Simulation summary

Compound, Space group, Case, Functional, Remark, Average outward movement of the atoms coordinating the defect site [Å], Largest displacement magnitude among host-lattice atoms [Å]
Ge7Si5, Pm, "Si(Ge)^0 center (site 3 of 7), supercell of 24 atoms", DFT-HSE06, -, -0.032, 0.039
Mn2Pt9Sn, P4/mmm, "V(Pt)^0 center (site 2 of 4), supercell of 24 atoms", DFT-r2SCAN, -, -0.033, 0.088
YScIn2N4, P21/m, "neutral N vacancy (next to 2 In, 2 Sc and 2 Y), 32-atom cell", DFT-r2SCAN, -, -0.001, 0.232
In3Al2AsSb4, C2, "neutral Sb vacancy (next to 2 Al and 2 In), 30-atom cell", DFT-r2SCAN, -, -0.253, 0.828
HfTi3O8, Cm, "neutral O vacancy (site 3 of 8), 36-atom cell", DFT-r2SCAN, -, 0.082, 0.121
Ta2NbRh2Co7, P4mm, "Ta(Nb)^0 center, supercell of 48 atoms", DFT-r2SCAN, -, -0.001, 0.002
Nb2Ti3C5, R-3m, "neutral Ti vacancy (site 1 of 2), 40-atom cell", DFT-r2SCAN, doubtful: the cell's symmetry or starting geometry may have kept it from a lower structure, 0.068, 0.074
Ba2MnPt3Sn4, P-4m2, "V(Sn)^0 center (site 2 of 3), supercell of 30 atoms", DFT-r2SCAN, -, 0.129, 0.180